GGA-PBE predicts that tetragonal Mg2PdAg (space group P4/mmm) has a D(E) averaged from about 0.2 eV below to about 0.2 eV above E_F of 0.350 states/eV per atom and a Fermi-surface average of v_F of 9.587 10⁵ m/s. MACE-MPA-0 (machine-learned potential) predicts that HfTa2O6 (space group P-3m1) (remark: doubtful: it relaxed to a cell whose proportions differ from the given one's by over 8%) has a B_0 of 293 GPa. GGA-PBEsol gives trigonal CdHgSTe (space group P3m1) (+2% (0001) biaxial strain) a strain energy E_s of 5.204 meV per atom and a ⟨σ_∥⟩ (tension positive) of 1.455 GPa. GGA-PBEsol gives cubic KNaSbNbO6 (space group F-43m) (+1.5% (110) biaxial strain) (remark: doubtful) a harmonic mean of the directional hole effective masses of 1.456 m_0. DFT-LDA gives a two-dimensional structure of TaWS4 a work function φ of 6.16 eV. GGA-PBEsol predicts that tetragonal Li2InAlS4 (space group I-4) (same cell size and shape as Li2InAlSe4) has a theoretical direct gap E_g,dir of 2.528 eV. GGA-PBE gives vacancy-ordered double perovskite rubidium hexachlorozirconate (remark: without LO-TO splitting) a highest optical phonon frequency at Γ of 313 1/cm. r2SCAN meta-GGA predicts that hexagonal germanium carbide (space group P-6m2) (remark: doubtful: it includes the strain energy of another functional's geometry) has an enthalpy of formation of 1.64 eV atom⁻¹. GGA-PBEsol predicts that Pb2ZrTiO6 (space group Pmm2) has an enthalpy of formation of -2.45 eV atom⁻¹. r2SCAN meta-GGA predicts that rhombohedral Mn4CdO8 (space group R-3m) has a maximum local spin moment of 4.320 μ_B. PBE+D3(BJ) gives monoclinic SnZrS2Se2 (space group P2/m) a mass per unit volume of 5.055 g cm⁻³, a nearest-neighbor distance averaged over all atoms of 2.622 Å, a cell length a of 5.909 Å, a b-axis lattice constant of 3.701 Å, a lattice constant c of 6.493 Å and an angle β between the conventional lattice vectors a and c of 91.84 degrees. GGA-PBE predicts that orthorhombic TiMnO4 (space group Cmmm) has a maximum local spin moment of 2.435 μ_B, a VRH shear modulus G of 100.8 GPa and a Young's modulus (Voigt–Reuss–Hill average) of 262.6 GPa. PET-MAD-S 1.6 (machine-learned potential) gives trigonal HgZn3S2Te2 (space group P3m1) (remark: without LO-TO splitting) a highest optical phonon frequency at Γ of 317 1/cm. MACE-MPA-0 (machine-learned potential) gives trigonal Al3NPAs (space group P3m1) (+2% (0001) biaxial strain) a cell volume per atom of 18.2 Å^3/atom. DFT-LDA gives tetragonal dimolybdenum nitride (-1.2% (001) biaxial strain) a D(E) averaged from about 0.2 eV below to about 0.2 eV above E_F of 0.662 states/eV per atom. GGA-PBEsol gives tetragonal TiNbCuAl5 (space group P4/mmm) ((001) biaxial strain, ε_∥ = +2%, ε_⊥ = 0) a D(E) averaged from about 0.2 eV below to about 0.2 eV above E_F of 0.797 states/eV per atom, a strain energy E_s of 11.31 meV per atom and a ⟨σ_∥⟩ (tension positive) of 5.722 GPa. HSEsol gives monoclinic Ta2NbVO10 (space group Pm) (uniaxial strain ∥ [001]: -1.5%) a theoretical direct gap E_g,dir of 3.157 eV. GGA-PBE gives trigonal LiAgB2Si2 (space group P-3m1) a cell volume per atom of 13.6 Å^3/atom. In experiments on Y2O3 (Ia-3), the electronic permittivity is 3.64. GGA-PBE gives hexagonal yttrium(III) oxide (space group P-3m1) a lowest ω_opt(Γ) (< 0 if imaginary) of 133.2 1/cm and an ε_∞ (isotropic average) of 4.426. GGA-PBE gives CdHgSe2 (space group P3m1) (+1.2% uniaxial strain along [1-100]) a lowest ω_opt(Γ) (< 0 if imaginary) of 27.84 1/cm. MACE-MPA-0 (machine-learned potential) predicts that ZnMn2Se4 (space group Fd-3m) (+2.4% biaxial strain in the (001) plane) has a strain energy E_s of 3.933 meV per atom and a ⟨σ_∥⟩ (tension positive) of 1.185 GPa. GGA-PBEsol gives Ge2HfSnO6 (space group P4/mmm) (remark: without LO-TO splitting) a highest optical phonon frequency at Γ of 819 1/cm. GFN1-xTB (tight binding) gives orthorhombic SnSiGe2 (space group Pmm2) a cell volume per atom of 25.5 Å^3/atom. GGA-PBEsol gives monoclinic In6GaAlN8 (space group Pm) a cell volume per atom of 14.3 Å^3/atom.